Simulation summary

Compound & Space group & Case & Theory & Remark & Result & measured \\
\hline
hexagonal ferrous sulfide & P-62c, no. 190 & - & r2SCAN+rVV10 & - & density of states within about 0.4 eV of the Fermi energy 0.647 states/eV per atom; spin polarization near EF -16.18 %; largest single-site spin moment (m_max) 2.007 μ_B & FeS (NiAs type, P63/mmc): ordered moment 4 μB (for Fe) \\
W3NbS7Se & P3m1 & - & DFT (LDA) & - & density of states within about 0.4 eV of the Fermi energy 0.195 states/eV per atom & - \\
MnP-type nickel monosilicide & - & - & DFT-PBE & - & largest Si–ligand distance in the first coordination shell 2.677 angstrom & - \\
monoclinic yttrium gallium indium nitride (YGaInN3) & Cm, no. 8 & - & GW (G0W0@PBE) & - & calculated minimum direct band gap 2.729 eV & - \\
LiDyPd4 & F-43m & - & DFT-PBEsol & - & magnetic moment per atom 0.79 μB per atom & - \\
AlB2-type YB2 & P6/mmm & - & DFT-PBE & without LO-TO splitting & ω_max(Γ) 597 cm⁻¹ & - \\
rhombohedral lanthanum iron aluminum oxide (LaFeAl2O6) & R32, no. 155 & fixed LaLuAl2O6 cell & DFT-PBE & - & calculated energy band gap 0.60 eV & - \\
tetragonal sodium antimonate & P4/mbm, no. 127 & - & DFT-r2SCAN & - & electron effective mass 0.35 mₑ & - \\